Task: estimate the SCAN+rVV10 result for Ba3N (space group Cmme).
Answer: density of states N(E) averaged over approximately EF ± 0.2 eV 1.042 states/eV per atom